Computed values

compound; symmetry; case; experimental value; method; result
CaAlO(BO3); Ccc2; (010) facet; -; DD-RSH-CAM, as a correction to r²SCAN+rVV10; "ionisation energy by DD-RSH-CAM 9.22 eV; electron affinity by DD-RSH-CAM -0.05 eV"
Ti4CuO2; Cmcm; (131) facet; -; r²SCAN; surface energy 1.9 J/m2
CaPtAl6; P4/mmm; (101) facet; -; r²SCAN; surface energy 1.1 J/m2
Sc3Pb; I4/mmm; -; -; r²SCAN; bulk modulus 66 GPa
Nb3Sb; Pm-3n; (221) facet; -; GGA-PBEsol; surface energy 2.3 J/m2
Ca3TeO6; P21/c; -; -; vdW-DF-cx; "calculated least direct gap 3.79 eV; calculated band gap with spin-orbit coupling 3.50 eV"
LiCuTa2O6; R3; neutral O vacancy, O-rich; -; r²SCAN; formation energy 5.4 eV
Mg6Ni; P-1; -; -; r²SCAN; magnetic moment 0.0 μB/atom
KMo3Se3; P63/m; -; -; r²SCAN; "shear modulus 20 GPa; Young's modulus 51 GPa"
eta2-CuAl; -; -; -; r²SCAN; "spin polarisation of the current, negative for the minority spin 0.00 %; lowest plasma frequency of any direction 5.78 eV; highest plasma frequency of any direction 7.15 eV; resistivity times mean free path 12.4 10⁻¹⁶ Ω m²; resistivity times mean free path, along the best axis 11.0 10⁻¹⁶ Ω m²; resistivity times mean free path, along the worst axis 16.2 10⁻¹⁶ Ω m²"
YZr2N3; P-3m1; -; -; LDA; formation energy -2.1 eV/atom
Y2AgAl3; R-3m; -; -; r²SCAN; formation energy -0.5 eV/atom
NiIn3; P42/mnm; -; -; r²SCAN+rVV10; "shear modulus 24 GPa; Young's modulus 66 GPa"
SrAl2O4; Pnma; -; -; r²SCAN; "density 4.80 g/cm³; energy above competing phases 162 meV/atom; cohesive energy 6.07 eV/atom"
Sr2NiUO6; P21/c; -; -; r²SCAN+U+rVV10; "electrons' least distance to the next band, among the states near their edge 0.04 eV; distance from the electrons' edge to the other spin's 0.00 eV; electrons' distance to the next band at their edge 0.05 eV; holes' least distance to the next band, among the states near their edge 0.06 eV; hole mass in the lightest direction 0.96 mₑ; hole mass in the heaviest direction 4.15 mₑ"
A15 Mo3Al; -; -; density 8.619 g/cm³ (X-ray); r²SCAN; "density 8.64 g/cm³; energy above competing phases -131 meV/atom; cohesive energy 5.37 eV/atom; states at Fermi level 0.43 per eV per atom"